{"compound": "hydroxylated monoclinic HfO2(-111), with 2.3 terminal OH and 2.3 bridging OH per nm²", "system": "surface Hf atom (bonded to 7 O; 1.8 Å below the adsorbate-free surface's top heavy atom) beside intact adsorbed AlMeCl2, coverage 0.76 per nm²", "method": "HSE06 ΔSCF on r2SCAN+rVV10 geometries", "remark": "its lab check passed, but had no case like this; its calibration, in a metal, may not carry over; a bond of the surface opens; less sure for a transition metal in a compound", "BE(Hf 4f7/2) relative to E_vac of the surface prior to adsorption (single-line experimental calibration) [eV]": 21.47}
{"compound": "non-crystalline In–Ga–Zn oxide with [In]:[Ga]:[Zn] = 1:3:2", "system": "O atom (bonded to 2 Ga and 1 Zn; 3.99 Å from the defect) at interstitial H (charge -1; as H on metal; nearest metals Zn at 1.6 Å, Ga at 1.9 Å, Ga at 2.7 Å, Zn at 2.7 Å and Zn at 3.6 Å)", "method": "LAK on r2SCAN geometries", "remark": "such values missed their lab check; a learned potential made the glass; usually not the lowest form at this charge", "oxygen-17 quadrupolar coupling C_Q [MHz]": 5.19}
{"compound": "Si(001)-(2×1) slab with the remaining surface sites passivated by hydrogen", "system": "band of the Si-B stretch of BH2 bonded to Ge and Si (one mode per cell) at the reacting site after the step BH3(g) → BH2* + H* (at the two atoms of one dimer (bare Si and bare Ge)), slab model with a cell area of 2.4 nm²", "method": "r2SCAN+rVV10", "remark": "not checked against measurements; other bonds also changed, which the equation doesn't show; the product may have lower forms", "infrared band strength per cell for out-of-plane polarisation [km/mol]": 0.9}
{"compound": "Ge (germanium)", "system": "(F_i + Vac_Ge) complex, at the measured lattice, charge -1, spin 1, about Cs symmetry, nucleus: F with 1 Ge at 1.81 Å, part of the defect, 2.73 Å from the atom with the most spin", "method": "r2SCAN on HSE06 geometries", "remark": "the ground state is unsure; probably depends on the cell's size", "Voronoi atomic spin population ρ [electrons]": 0.053}
{"compound": "GaN (gallium nitride)", "system": "(Mn_Ga + F_N) complex, lowest-energy configuration for each charge state", "method": "DD-r2SCAN", "remark": "not checked against measurements", "minimum principal component of the elastic dipole tensor, charge state +1, Fermi level at the valence band maximum (positive for expansion) [eV]": 8.5, "middle eigenvalue of the elastic dipole tensor, charge state +1, E_F at the valence band maximum (positive for lattice expansion) [eV]": 11.7, "maximum principal elastic dipole, charge +1, E_F − E_VBM = 0 (positive for expansion) [eV]": 12.4}
{"compound": "BiSbTe3", "space_group": "P2/m, #10", "system": "Cr_Sb, ordered alloy", "method": "DD-RSH-CAM", "remark": "a further charge may be stable; this method missed its lab check", "highest stable charge state [e]": 0.00, "lowest charge state that is stable [e]": -1}
{"compound": "abstraction SiCl(CH3)3(g) + SiCl3(g) → Si(CH3)3(g) + SiCl4(g)", "method": "transition-state theory with Eckart tunneling on PW6B95-D3(BJ)//ωB97X-D3(BJ)", "log10 of the high-pressure-limit rate constant (cm³ molecule⁻¹ s⁻¹) at 100 °C": -26.2, "log10 of the high-pressure-limit rate constant (cm³ molecule⁻¹ s⁻¹) at 200 °C": -23.8, "log10 of the high-pressure-limit rate constant (cm³ molecule⁻¹ s⁻¹) at 300 °C": -22.2, "log10 of the high-pressure-limit rate constant (cm³ molecule⁻¹ s⁻¹) at 400 °C": -21.1}
{"compound": "monoclinic zirconia", "space_group": "P2_1/c, #14", "system": "(Hf_Zr + Ge_Zr) complex, charge +1, spin 1/2, about C1 symmetry, nucleus: Zr with 7 O at 2.03 to 2.22 Å, 2.22 Å from the atom with the most spin", "method": "r2SCAN on HSE06 geometries", "remark": "the isotropic part lacks core polarization; in a test radical the isotropic part was over 25% off the all-electron value", "⁹¹Zr anisotropic hyperfine coupling constant b (A∥ = a + 2b) [MHz]": -0.58}
{"compound": "first transition state in the aqueous cleavage of the Si-O bond of Si(CH3)(OH)2-OSiH3 (a cluster model of a low-k organosilicate) by water (helped by acetic acid)", "system": "3 further explicit waters, etchant at 1 mol/L, associative path; at this point: Si-O forms", "method": "B3LYP-D4/C-PCM", "distance between the central Si and the leaving O [Å]": 1.728, "imaginary frequency magnitude [cm^-1]": 107, "length of the forming Si–O bond [Å]": 2.302, "angle between the forming bond and the leaving-group bond [°]": 175}
{"compound": "second intermediate of the Ge(OH)3–SiH3 cluster (modelling SiGe) during aqueous cleavage of its Ge–Si bond by OH⁻ with N(CH3)4⁺", "system": "3 further explicit waters, etchant at 1 mol/L, its parts already together, associative path; at this point: with the bond broken and a new group on the center", "method": "ωB97M-V/SMD//B3LYP-D4", "charge of the central Ge in Knizia's intrinsic atomic orbital scheme [e]": 1.77, "IAO partial charge of the leaving silicon atom [e]": -0.27}
{"compound": "WC", "space_group": "P-6m2", "system": "dissolved V, rich limits set by the pure elements or spontaneous vacancies, ignoring other compounds", "method": "RPBE on r2SCAN geometries", "remark": "the same calculation in r2SCAN missed its lab check", "equilibrium activation energy for diffusion by the W vacancy mechanism, relative to its most stable site (W-rich limit) [eV]": 9.49, "Q (V_W mechanism, equilibrium, C-rich, from the most stable site) [eV]": 9.08}
{"compound": "amorphous In-Zn oxide (In:Zn = 1:2)", "system": "O atom (bonded to 2 In and 2 Zn; 3.76 Å from the defect) at interstitial H (charge -1; as H on metal; nearest metals Zn at 1.6 Å, In at 2.2 Å, Zn at 2.4 Å, Zn at 3.1 Å and In at 3.3 Å)", "method": "r2SCAN meta-GGA", "remark": "not checked against measurements; a learned potential made the glass; usually not the lowest form at this charge; without the cell's charged background, about 0.2 eV higher per unit of positive charge; with the core hole its sign may differ", "initial-state ΔBE(O 1s) vs. the O mean in the defect-free film [eV]": -0.08, "O 1s binding energy shift in the initial-state approximation, relative to the same atom without the defect [eV]": -0.12}
{"compound": "the aqueous cleavage of the Si-N bond of Si(NH2)2(OH)-NH2 (a cluster model of silicon nitride) by HF with H3PO4", "system": "3 further explicit waters, etchant at 1 mol/L, its parts already together, associative path", "method": "B3LYP-D4/C-PCM", "remark": "this method missed its lab check; ωB97M-V's Si-N barriers are far below those from measured etch rates", "free-energy increase ΔG at 25 °C between the two states identified by ωB97M-V as setting the barrier [kJ mol⁻¹]": 36.1}
{"compound": "initially bare CoSi2(111), ending in a Si-Co-Si trilayer, after adsorbing 16.4 N per nm²", "system": "reaction N(g) → N(surface), 1.10 nm² cell", "method": "rev-vdW-DF2//r2SCAN+rVV10", "remark": "not checked against measurements; a rebuilt layer, which a real surface needn't reach; r2SCAN+rVV10's magnetism here may be an artefact", "avg. reaction energy, zero to current coverage [eV]": -6.40}
{"compound": "N vacancy close to the Si(001)/Si4O5N2 interface", "system": "interface 2, depth 3.0 Å into a-Si4O5N2, 3 silicon neighbors", "method": "HSE06 hybrid DFT", "remark": "one site in one model; the defect moves or rebonds away from this site; its rebonding leaves an atom further out short of a bond; this method missed its lab check", "effective U for charge state 0 [eV]": 0.04}
{"compound": "MoP", "space_group": "P-6m2", "system": "Cl migration by the interstitial mechanism, on the way Cl takes a site of P and pushes that atom out, at the highest saddle for diffusion along [001], Cl next to 4 Mo and 2 P, host P displaced off the lattice sites", "method": "r2SCAN meta-GGA", "remark": "rough, from a coarse k-mesh", "Ω_rel [Å³]": 26.6}